When CsCN3H4 [Pnma, #62] is calculated with DFT (r2SCAN), the formation energy is -0.37 eV/atom. When ThCH [P-3m1, #164] is calculated with r2SCAN+rVV10, the formation energy is -0.32 eV/atom. We ran r2SCAN+rVV10 on Rb2Ga2As2O7 [P-3m1, #164] and found that its formation energy is -1.87 eV/atom. We ran DFT (r2SCAN) on Ti4Tc [Pmmn, #59] and found that its formation energy is -0.25 eV/atom. When Zr4Si3Sb5 [P-4m2] is calculated with r2SCAN+rVV10, the formation energy is -0.65 eV/atom. We ran DFT (r2SCAN) on AgHg2In [P4/mmm, #123] and found that its formation energy is 0.05 eV/atom. When vacancy-ordered double perovskite Cs2HfBr6 [Fm-3m, #225] is calculated with DFT (r2SCAN), the formation energy is -1.93 eV/atom. Experimentally, Cs2HfBr6 (Fm-3m) has a formation enthalpy of -1793 kJ/mol, or -2.065 eV/atom (298 K). We ran r2SCAN+rVV10 on Ba2PdTiO6 [Fm-3m, #225] and found that its formation energy is -2.58 eV/atom.